## YZr2N2 (Immm)
r2SCAN meta-GGA results
shear modulus: 104 GPa
Young's modulus: 254 GPa

## Ni-diopside (CaNiSi2O6)
r2SCAN+U results
largest atomic moment: 1.73 μB
magnetisation: 0.00 T
lead of parallel spins over the best other order: -2 meV per magnetic atom

## LiNi4Al3 (P4/mmm)
r2SCAN meta-GGA results
density: 5.82 g/cm³
energy above competing phases: 39 meV/atom
cohesive energy: 4.36 eV/atom
states at Fermi level: 0.40 per eV per atom

## La28Pd11Ga (Cm)
r2SCAN meta-GGA results
volume: 31.0 Å³ per atom